Computed values

| Compound | System | Method | Remark | Result |
|---|---|---|---|---|
| Si(NHSiH3)2(NH2)-NH2 cluster model of silicon nitride at the second transition state of H3PO4-mediated Si–N bond hydrolysis in water | 3 further explicit waters, etchant at 1 mol/L, associative path; at this point: 2 H transfers | B3LYP-D4/C-PCM | - | r(Si–N_leaving) 1.755 Å; absolute value of the imaginary frequency 615 cm-1 |
| fourth intermediate in the aqueous cleavage of the Si-N bond of Si(NH2)3-NHSiH3 (a cluster model of silicon nitride) by water (helped by NH4⁺) | 3 further explicit waters, etchant at 1 mol/L, associative path; at this point: adduct | B3LYP-D4/C-PCM | - | r(Si–N_leaving) 1.863 Å; length of the new Si-O bond 1.591 Å; angle between the newly formed bond and the leaving-group bond 114 deg |
| fourth transition state in the aqueous cleavage of the Si-N bond of Si(NH2)2F-NHSiH3 (a cluster model of silicon nitride) by H2O2 (keeping its O-O bond) | 3 further explicit waters, etchant at 1 mol/L, associative path; at this point: H transfer | B3LYP-D4/C-PCM | - | r(Si–N_leaving) 1.722 Å; absolute value of the imaginary frequency 643 cm-1 |
| second intermediate in the aqueous cleavage of the Si-N bond of Si(NH2)F2-NHSiH3 (a cluster model of silicon nitride) by HF with H3O⁺ | 3 further explicit waters, etchant at 1 mol/L, its parts already together, associative path; at this point: adduct | B3LYP-D4/C-PCM | - | r(Si–N_leaving) 1.733 Å; length of the new Si-O bond 1.680 Å; angle between the newly formed bond and the leaving-group bond 123 deg |
| the first transition state in the aqueous cleavage of the Si-N bond of Si(NH2)F2-NHSiH3 (a cluster model of silicon nitride) by H3PO4 | 3 further explicit waters, etchant at 1 mol/L, associative path; at this point: Si-O forms | B3LYP-D4/C-PCM | the vibrations don't confirm a saddle | r(Si–N_leaving) 1.658 Å; absolute value of the imaginary frequency 28 cm-1; interatomic distance r(Si-O) for the developing bond 3.120 Å; angle between the incoming and leaving groups at the reaction center 65 deg |
| first saddle point along the path for aqueous-phase Si–N cleavage by OH⁻ in a Si(OH)3–NH2 cluster representing silicon nitride | 1 further explicit water, etchant at 1 mol/L, associative path; at this point: Si-O forms and H transfer | B3LYP-D4/C-PCM | - | r(Si–N_leaving) 1.714 Å; absolute value of the imaginary frequency 195 cm-1; interatomic distance r(Si-O) for the developing bond 2.399 Å; angle between the incoming and leaving groups at the reaction center 83 deg |
| sixth transition state in the aqueous cleavage of the Si-N bond of Si(NH2)2(OH)-N(SiH3)2 (a cluster model of silicon nitride) by HF with H3O⁺ | 3 further explicit waters, etchant at 1 mol/L, its parts already together, associative path; at this point: Si-N breaks | B3LYP-D4/C-PCM | - | r(Si–N_leaving) 2.635 Å; absolute value of the imaginary frequency 92 cm-1 |
| silylation channel of the gas-phase SiH3N(CH3)2 + SiH4 reaction leading to Si2H6 + HN(CH3)2 | - | ωB97X-D3(BJ) | - | first reactant's reacting Si–N bond length 1.72 Å; MBO of the reacting Si–N bond in reactant 1 1.11; q(Si) (Hirshfeld, reactant 1) 0.34 e; length of the reacting H–Si bond in the second reactant 1.48 Å; Mayer bond order in reactant 2 of the H–Si bond involved in the reaction 0.96 |
| second intermediate in the aqueous cleavage of the Si-N bond of Si(NH2)3-N(SiH3)2 (a cluster model of silicon nitride) by HF with acetic acid | 3 further explicit waters, etchant at 1 mol/L, its parts already together, associative path; at this point: adduct | B3LYP-D4/C-PCM | - | r(Si–N_leaving) 1.747 Å; length of the new Si-F bond 1.714 Å; angle between the newly formed bond and the leaving-group bond 93 deg |
| the first transition state in the aqueous cleavage of the Si-N bond of Si(NH2)2F-NHSiH3 (a cluster model of silicon nitride) by H2O2 (keeping its O-O bond) | 3 further explicit waters, etchant at 1 mol/L, associative path; at this point: Si-O forms | B3LYP-D4/C-PCM | - | r(Si–N_leaving) 1.713 Å; absolute value of the imaginary frequency 73 cm-1; interatomic distance r(Si-O) for the developing bond 2.449 Å; angle between the incoming and leaving groups at the reaction center 82 deg |
| second intermediate that forms as the OH⁻ ion splits the Si–N bond of an aqueous Si(NH2)3-NH2 cluster used to model Si3N4 | 3 further explicit waters, etchant at 1 mol/L, associative path; at this point: adduct | B3LYP-D4/C-PCM | - | r(Si–N_leaving) 2.217 Å; length of the new Si-O bond 1.704 Å; angle between the newly formed bond and the leaving-group bond 179 deg |
| first-formed intermediate en route to Si-N bond rupture when H3PO4 attacks Si(NH2)F2-N(SiH3)2 (a cluster representing silicon nitride) in water | 3 further explicit waters, etchant at 1 mol/L, associative path; at this point: adduct | B3LYP-D4/C-PCM | - | r(Si–N_leaving) 1.742 Å; length of the new Si-O bond 1.712 Å; angle between the newly formed bond and the leaving-group bond 115 deg |
| third intermediate in the aqueous cleavage of the Si-N bond of Si(NHSiH3)(NH2)2-NHSiH3 (a cluster model of silicon nitride) by HF | 3 further explicit waters, etchant at 1 mol/L, associative path; at this point: adduct | B3LYP-D4/C-PCM | - | r(Si–N_leaving) 2.068 Å; length of the new Si-F bond 1.721 Å; angle between the newly formed bond and the leaving-group bond 179 deg |
| second transition state in the aqueous cleavage of the Si-N bond of Si(OSi(OH)3)(OH)2-NHSiH3 (a cluster model of nitride with silica on it) by water | 3 further explicit waters, in pure water, associative path; at this point: 2 H transfers | B3LYP-D4/C-PCM | - | r(Si–N_leaving) 1.961 Å; absolute value of the imaginary frequency 658 cm-1 |
| the first intermediate in the aqueous cleavage of the Si-N bond of Si(OH)3-NHCH3 (a cluster model of SiCN) by water (helped by H3PO4) | 3 further explicit waters, etchant at 1 mol/L, associative path; at this point: adduct | B3LYP-D4/C-PCM | - | r(Si–N_leaving) 1.941 Å |
| fourth transition state in the aqueous cleavage of the Si-N bond of Si(NH2)2F-NHSiH3 (a cluster model of silicon nitride) by H3PO4 | 1 further explicit water, etchant at 1 mol/L, associative path; at this point: H transfer | B3LYP-D4/C-PCM | - | r(Si–N_leaving) 1.770 Å; absolute value of the imaginary frequency 761 cm-1 |